Relaxed structures from a DFT study of interstitial Ni at the In core of the 90° Shockley partial in InP (F-43m)

They can include metastable forms and reference structures, such as a clean host or a free molecule. Learned potentials proposed many of the starting structures, and made any amorphous part.

The defect in the dipole's cell (In288NiP288, charge +1, net moment 1 μB), relaxed in r2SCAN:
577
Lattice="20.4103 -20.5032 0.021 22.9027 20.5032 -0.0398 0 0 16.707" pbc="T T T"
In 25.891 -13.191 0.007
P 11.42 -10.664 0.022
P 25.874 -10.645 0.008
In 13.847 -9.801 0.025
In 28.28 -9.819 0.024
P 28.306 -7.265 0.014
P 13.899 -7.229 0.039
In 16.339 -6.392 0.009
In 23.549 -6.395 -0.001
In 30.704 -6.428 0.024
In 8.964 -6.348 0.006
P 30.782 -3.862 0.006
P 37.694 -3.924 -0.008
P 16.484 -3.835 0.004
In 18.933 -2.985 -0.005
P 36.879 2.94 -0.014
P 22.075 2.994 -0.013
In 10.285 3.919 -0.002
In 24.493 3.871 -0.017
P 24.604 6.427 -0.011
P 31.886 6.364 0.033
P 10.263 6.458 0.007
P 17.445 6.453 0.005
In 12.665 7.266 0.002
In 19.839 7.29 -0.007
In 27.025 7.274 -0.006
In 34.309 7.255 -0.011
P 12.652 9.803 0.002
P 19.845 9.84 0
P 27.061 9.837 -0.013
In 15.047 10.636 0.036
In 22.242 10.699 -0.014
In 29.48 10.697 0.001
P 22.187 13.257 -0.023
P 29.453 13.264 -0.022
In 17.394 14.032 -0.007
In 24.591 14.109 -0.031
In 11.31 -2.907 0.07
In 31.869 3.785 0.104
P 15.008 13.183 0.087
In 33.184 -3.083 0.281
P 10.615 -0.418 0.308
Ni 12.032 1.25 0.753
P 33.93 -0.612 0.89
P 36.001 -0.626 1.732
P 30.045 -0.494 1.998
P 6.979 -0.438 1.99
P 15.689 -0.388 1.97
P 22.983 -0.434 2.024
In 4.601 0.431 2.008
In 18.141 0.44 2.04
In 40.873 0.45 2.013
In 25.413 0.452 1.973
In 6.739 3.906 2.045
P 20.843 16.65 2.046
In 23.23 17.522 2.031
P 22.883 20.074 1.993
P 17.629 -17.506 2.079
In 20.038 -16.646 2.078
P 19.915 -14.091 2.088
P 27.079 -14.055 2.082
In 15.031 -13.265 2.102
In 22.319 -13.237 2.088
P 15.039 -10.687 2.114
P 22.286 -10.68 2.09
P 29.453 -10.693 2.108
In 31.856 -9.889 2.099
In 10.218 -9.761 2.113
In 17.467 -9.827 2.097
In 24.684 -9.814 2.098
P 31.844 -7.354 2.096
P 17.526 -7.262 2.101
P 24.72 -7.259 2.089
P 10.235 -7.172 2.096
In 19.951 -6.407 2.091
In 27.121 -6.418 2.094
In 12.676 -6.301 2.101
P 27.227 -3.859 2.074
P 5.205 -3.836 2.089
P 20.108 -3.848 2.087
P 12.75 -3.713 2.084
In 36.514 -3.138 2.095
In 22.532 -2.97 2.071
In 29.623 -3.036 2.09
In 7.62 -2.929 2.088
In 15.259 -2.923 2.06
P 4.374 2.988 2.051
P 11.485 2.991 2.064
P 18.485 2.986 2.083
P 25.719 2.999 2.054
In 35.543 3.724 2.072
In 28.171 3.832 2.065
In 13.872 3.904 2.102
In 20.892 3.851 2.077
P 35.508 6.321 2.065
P 13.842 6.447 2.097
P 21.003 6.409 2.082
P 28.248 6.4 2.075
In 30.681 7.246 2.126
In 9.069 7.266 2.096
In 16.246 7.262 2.099
In 23.405 7.279 2.079
P 16.247 9.807 2.117
P 23.436 9.838 2.077
P 30.709 9.829 2.091
In 18.639 10.666 2.091
In 25.846 10.694 2.075
P 18.589 13.219 2.089
P 25.806 13.253 2.062
In 20.975 14.093 2.068
In 28.22 14.113 2.069
In 34.225 -6.534 2.221
P 33.033 2.887 2.242
P 34.165 -3.997 2.403
In 32.349 0.419 2.64
In 10.782 0.483 2.914
P 39.564 -0.435 4.021
In 28.83 0.433 4.035
In 37.084 0.431 3.974
In 8.23 0.591 3.963
P 3.537 -0.445 4.138
P 19.375 -0.432 4.102
P 26.445 -0.434 4.124
In 1.13 0.438 4.136
In 21.804 0.443 4.11
P 36.85 2.974 4.14
In 39.289 3.842 4.119
In 24.511 3.863 4.143
In 24.578 14.097 4.147
P 24.438 16.652 4.126
In 19.638 17.529 4.121
P 21.227 -17.515 4.17
In 23.623 -16.652 4.172
P 16.277 -14.102 4.181
P 23.506 -14.1 4.18
In 18.697 -13.242 4.175
In 25.897 -13.242 4.186
P 11.423 -10.677 4.194
P 18.678 -10.682 4.182
P 25.855 -10.693 4.184
In 28.253 -9.872 4.192
In 13.837 -9.769 4.195
In 21.091 -9.826 4.179
P 21.142 -7.268 4.178
P 28.251 -7.331 4.183
P 13.866 -7.184 4.211
In 30.662 -6.59 4.192
In 16.316 -6.367 4.178
In 23.546 -6.397 4.175
In 9.031 -6.246 4.184
P 30.642 -4.067 4.163
P 37.703 -3.9 4.196
P 16.44 -3.803 4.168
P 23.688 -3.841 4.164
P 9.067 -3.636 4.158
In 3.938 -2.989 4.165
In 18.907 -2.964 4.164
In 26.093 -2.98 4.159
In 14.734 0.41 4.171
P 14.93 2.981 4.208
P 22.093 2.994 4.152
P 29.359 2.952 4.177
P 7.872 3.112 4.156
In 17.324 3.84 4.183
In 10.285 3.868 4.203
P 10.278 6.421 4.175
P 17.414 6.397 4.185
P 24.62 6.425 4.158
P 31.882 6.355 4.237
In 34.312 7.239 4.16
In 12.657 7.293 4.175
In 19.811 7.257 4.17
In 27.039 7.285 4.16
P 12.64 9.829 4.178
P 19.832 9.812 4.174
P 27.083 9.854 4.159
In 15.051 10.617 4.211
In 22.227 10.682 4.165
In 29.504 10.733 4.172
P 22.177 13.24 4.156
P 29.51 13.315 4.152
In 17.394 14.047 4.182
In 11.651 -2.929 4.28
In 31.852 3.776 4.326
P 15.026 13.156 4.261
In 32.928 -3.121 4.483
P 12.372 -0.479 4.59
P 32.254 -0.632 5.118
P 30.177 -0.628 5.943
P 36.129 -0.497 6.125
P 7.211 -0.395 6.099
In 40.791 0.437 6.119
P 22.808 20.063 6.142
P 5.219 -3.823 6.246
P 20.103 -3.837 6.248
In 29.584 -3.121 6.235
In 7.641 -2.934 6.212
P 15.919 -0.434 6.247
P 22.92 -0.422 6.236
In 4.764 0.435 6.19
In 18.297 0.43 6.234
In 25.339 0.464 6.233
P 4.398 2.982 6.236
P 25.687 3.006 6.246
In 20.915 3.859 6.242
In 28.128 3.857 6.238
In 23.415 7.279 6.246
In 25.852 10.694 6.246
P 25.812 13.256 6.234
In 20.972 14.097 6.241
In 28.227 14.119 6.233
P 20.829 16.654 6.214
In 23.217 17.519 6.209
P 17.595 -17.513 6.251
In 20.012 -16.653 6.251
P 19.9 -14.097 6.266
P 27.092 -14.057 6.284
In 15.075 -13.221 6.273
In 22.307 -13.242 6.266
P 15.056 -10.653 6.277
P 22.277 -10.686 6.27
P 29.459 -10.693 6.278
In 31.859 -9.88 6.299
In 10.219 -9.77 6.28
In 17.481 -9.806 6.269
In 24.675 -9.824 6.268
P 24.709 -7.272 6.265
P 31.847 -7.339 6.302
P 10.235 -7.182 6.274
P 17.528 -7.244 6.262
In 19.953 -6.396 6.261
In 27.11 -6.447 6.271
In 12.68 -6.32 6.341
P 27.192 -3.894 6.259
In 22.527 -2.964 6.251
In 36.508 -3.045 6.268
In 15.286 -2.925 6.296
P 11.447 3.004 6.304
P 18.52 2.986 6.257
In 35.64 3.847 6.271
In 6.756 3.903 6.284
In 13.798 3.946 6.283
P 21.012 6.416 6.255
P 28.234 6.416 6.257
P 35.559 6.408 6.25
P 13.846 6.476 6.258
In 9.083 7.263 6.264
In 16.251 7.27 6.274
In 30.665 7.266 6.302
P 16.247 9.813 6.299
P 23.441 9.839 6.25
P 30.703 9.839 6.266
In 18.641 10.658 6.262
P 18.594 13.207 6.261
In 34.238 -6.527 6.366
P 12.765 -3.744 6.437
P 33.221 2.943 6.423
P 34.192 -3.983 6.479
In 33.848 0.467 6.809
In 12.081 0.577 6.945
P 3.524 -0.443 8.245
P 26.637 -0.428 8.244
In 29.126 0.439 8.183
In 37.361 0.408 8.163
In 14.575 0.606 8.174
P 21.217 -17.517 8.332
In 23.611 -16.651 8.337
P 23.512 -14.094 8.348
P 37.694 -3.925 8.346
P 8.849 -3.82 8.339
P 23.696 -3.832 8.339
In 3.96 -2.98 8.338
In 18.935 -2.983 8.349
In 26.103 -2.956 8.339
P 39.748 -0.449 8.266
In 1.099 0.432 8.264
In 8.178 0.413 8.299
In 21.777 0.447 8.338
P 36.878 2.94 8.34
P 7.936 2.986 8.341
P 22.078 2.995 8.34
P 29.392 2.98 8.304
P 15.017 3.118 8.347
In 17.394 3.913 8.343
In 24.495 3.87 8.337
In 39.293 3.856 8.318
P 24.603 6.425 8.343
In 19.841 7.291 8.347
In 27.023 7.269 8.348
In 34.308 7.251 8.343
P 27.055 9.83 8.341
In 22.241 10.699 8.339
P 29.439 13.246 8.331
P 22.184 13.256 8.33
In 17.394 14.031 8.346
In 24.588 14.107 8.322
P 24.452 16.663 8.298
In 19.639 17.498 8.312
P 16.282 -14.089 8.365
In 18.701 -13.233 8.359
In 25.895 -13.196 8.356
P 11.419 -10.668 8.376
P 18.676 -10.671 8.361
P 25.875 -10.649 8.356
In 13.847 -9.809 8.38
In 21.091 -9.818 8.358
In 28.28 -9.822 8.359
P 21.139 -7.257 8.354
P 28.306 -7.267 8.358
P 13.903 -7.24 8.396
In 8.95 -6.376 8.358
In 16.339 -6.396 8.365
In 23.548 -6.393 8.353
In 30.703 -6.427 8.375
P 30.782 -3.861 8.358
P 16.488 -3.84 8.363
In 11.268 -2.925 8.441
P 19.375 -0.45 8.351
In 10.295 3.898 8.373
P 10.261 6.441 8.361
P 31.885 6.362 8.387
P 17.449 6.453 8.358
In 12.659 7.259 8.36
P 12.651 9.798 8.356
P 19.845 9.84 8.353
In 15.045 10.634 8.39
In 29.474 10.683 8.355
P 15.008 13.181 8.441
In 31.868 3.783 8.458
In 33.184 -3.084 8.634
P 10.555 -0.458 8.672
P 33.93 -0.612 9.242
P 36.001 -0.625 10.085
P 15.681 -0.382 10.293
In 25.403 0.45 10.338
P 17.63 -17.505 10.433
In 20.04 -16.646 10.432
P 19.917 -14.091 10.442
P 27.078 -14.061 10.43
In 22.323 -13.238 10.44
P 22.289 -10.68 10.442
In 31.856 -9.884 10.45
In 24.687 -9.815 10.447
P 24.722 -7.26 10.44
P 31.844 -7.349 10.448
P 10.232 -7.18 10.45
In 19.952 -6.404 10.448
In 27.123 -6.421 10.442
P 27.228 -3.862 10.425
P 5.198 -3.839 10.443
P 20.108 -3.845 10.445
P 12.745 -3.724 10.431
In 36.515 -3.136 10.448
In 22.532 -2.969 10.428
In 29.624 -3.036 10.443
In 7.606 -2.918 10.432
In 15.253 -2.918 10.407
P 30.045 -0.494 10.353
P 6.987 -0.426 10.372
P 22.969 -0.431 10.4
In 4.612 0.428 10.37
In 18.135 0.439 10.383
In 40.873 0.45 10.369
P 4.371 2.985 10.402
P 18.491 2.984 10.435
P 25.716 2.997 10.41
In 35.544 3.724 10.426
In 28.169 3.83 10.42
In 6.74 3.894 10.399
In 13.826 3.879 10.445
In 20.895 3.851 10.43
P 35.508 6.321 10.42
P 13.84 6.43 10.449
P 21.004 6.409 10.436
P 28.246 6.397 10.43
In 9.057 7.292 10.429
In 16.238 7.258 10.447
In 23.405 7.279 10.433
P 23.435 9.837 10.43
P 30.707 9.824 10.445
In 18.637 10.665 10.444
In 25.845 10.692 10.429
P 18.589 13.218 10.443
P 25.803 13.251 10.416
In 20.975 14.093 10.422
In 28.216 14.111 10.421
P 20.843 16.65 10.4
In 23.23 17.522 10.387
P 22.883 20.074 10.353
In 15.032 -13.268 10.457
P 15.041 -10.69 10.47
P 29.448 -10.672 10.45
In 10.217 -9.768 10.468
In 17.467 -9.825 10.454
P 17.525 -7.258 10.461
In 12.674 -6.311 10.451
P 11.442 3.037 10.468
In 30.679 7.242 10.48
P 16.246 9.804 10.47
In 34.226 -6.532 10.574
P 33.033 2.887 10.597
P 34.166 -3.995 10.756
In 32.35 0.419 10.993
In 10.825 0.6 11.018
In 37.084 0.432 12.328
In 8.352 0.605 12.301
P 39.564 -0.434 12.375
In 28.83 0.432 12.391
P 21.229 -17.514 12.524
In 23.627 -16.654 12.524
P 16.279 -14.102 12.536
P 23.508 -14.101 12.532
In 18.699 -13.243 12.528
In 25.9 -13.241 12.534
P 11.423 -10.676 12.55
P 18.681 -10.682 12.537
P 25.856 -10.692 12.535
In 28.252 -9.865 12.543
In 13.838 -9.771 12.549
In 21.094 -9.827 12.532
P 21.145 -7.269 12.531
P 28.251 -7.325 12.535
In 30.663 -6.587 12.545
In 16.314 -6.358 12.534
In 23.549 -6.4 12.529
In 9.027 -6.246 12.533
P 30.643 -4.065 12.516
P 37.705 -3.898 12.549
P 16.433 -3.788 12.524
P 23.69 -3.844 12.518
P 9.054 -3.635 12.505
In 3.939 -2.984 12.52
In 18.904 -2.961 12.519
In 26.095 -2.985 12.513
P 3.545 -0.44 12.501
P 19.314 -0.421 12.486
P 26.446 -0.438 12.481
In 1.136 0.439 12.494
In 14.755 0.437 12.496
In 21.762 0.442 12.48
P 14.935 2.997 12.547
P 22.088 2.99 12.507
P 29.359 2.951 12.532
P 36.851 2.974 12.493
P 7.873 3.122 12.513
In 17.33 3.849 12.527
In 39.29 3.842 12.473
In 24.507 3.86 12.499
In 10.247 3.994 12.483
P 17.415 6.403 12.536
P 24.618 6.422 12.513
P 10.254 6.521 12.534
In 34.312 7.239 12.515
In 12.658 7.308 12.516
In 19.812 7.26 12.523
In 27.037 7.284 12.514
P 12.645 9.843 12.53
P 19.833 9.814 12.528
P 27.082 9.853 12.513
In 22.228 10.684 12.519
In 29.503 10.733 12.525
P 22.178 13.241 12.511
P 29.508 13.315 12.504
In 17.397 14.051 12.536
In 24.58 14.099 12.502
P 24.44 16.654 12.481
In 19.639 17.531 12.475
P 13.867 -7.185 12.562
In 11.624 -2.941 12.608
P 31.881 6.355 12.592
In 15.056 10.625 12.563
P 15.029 13.162 12.615
P 12.365 -0.467 12.741
In 31.852 3.776 12.68
In 32.929 -3.12 12.836
P 32.256 -0.631 13.47
P 30.18 -0.629 14.296
P 7.262 -0.362 14.444
P 36.129 -0.496 14.479
In 4.798 0.441 14.538
In 40.792 0.439 14.474
P 22.809 20.064 14.496
P 17.597 -17.512 14.606
In 20.014 -16.653 14.605
P 19.902 -14.097 14.619
P 27.086 -14.044 14.642
In 15.076 -13.219 14.627
In 22.309 -13.243 14.618
P 15.057 -10.651 14.632
P 22.28 -10.687 14.623
P 29.453 -10.662 14.641
In 10.219 -9.765 14.635
In 17.482 -9.805 14.621
In 24.679 -9.826 14.621
P 24.712 -7.274 14.619
P 10.233 -7.174 14.627
P 17.528 -7.241 14.614
In 27.114 -6.45 14.628
In 19.955 -6.396 14.614
P 27.195 -3.897 14.613
P 5.231 -3.81 14.599
P 20.102 -3.838 14.601
In 29.586 -3.122 14.589
In 22.527 -2.967 14.604
In 36.509 -3.043 14.622
In 7.65 -2.905 14.565
In 15.275 -2.918 14.65
P 22.911 -0.424 14.588
In 18.205 0.437 14.619
In 25.333 0.462 14.585
P 4.399 2.985 14.593
P 18.512 2.986 14.606
P 25.686 3.005 14.601
P 11.411 3.106 14.585
In 35.641 3.848 14.625
In 6.753 3.917 14.621
In 20.912 3.856 14.597
In 28.127 3.857 14.592
In 13.802 3.958 14.615
P 21.01 6.414 14.609
P 28.234 6.417 14.611
P 35.56 6.409 14.605
P 13.843 6.486 14.603
In 9.065 7.302 14.634
In 16.251 7.274 14.625
In 23.413 7.28 14.6
P 23.443 9.84 14.604
P 30.704 9.843 14.62
In 18.643 10.66 14.616
In 25.855 10.698 14.6
P 18.595 13.208 14.615
P 25.819 13.262 14.588
In 20.974 14.098 14.595
In 28.234 14.13 14.587
P 20.831 16.655 14.568
In 23.218 17.52 14.564
In 31.861 -9.873 14.651
P 31.849 -7.333 14.656
In 34.24 -6.524 14.719
In 12.678 -6.317 14.685
P 15.779 -0.394 14.665
In 30.665 7.268 14.656
P 16.248 9.816 14.652
P 34.192 -3.98 14.833
P 12.763 -3.732 14.762
P 33.222 2.944 14.777
In 11.874 0.62 14.963
In 33.848 0.468 15.164
In 29.129 0.44 16.533
In 37.36 0.408 16.517
P 3.532 -0.438 16.585
P 26.642 -0.429 16.59
P 39.747 -0.45 16.618
In 1.104 0.433 16.614
In 14.461 0.622 16.644
P 21.218 -17.516 16.687
In 23.612 -16.649 16.691
P 16.282 -14.088 16.719
P 23.511 -14.092 16.705
In 18.702 -13.233 16.711
P 18.677 -10.672 16.712
In 21.092 -9.819 16.71
P 21.14 -7.259 16.706
P 8.875 -3.779 16.692
P 23.698 -3.834 16.691
In 3.965 -2.975 16.691
In 26.105 -2.957 16.692
P 19.352 -0.448 16.697
In 8.197 0.449 16.661
In 21.762 0.447 16.684
P 7.932 3.007 16.694
P 29.394 2.981 16.657
P 15.009 3.129 16.685
In 17.398 3.912 16.691
In 39.293 3.856 16.672
P 24.457 16.666 16.651
In 19.639 17.498 16.665
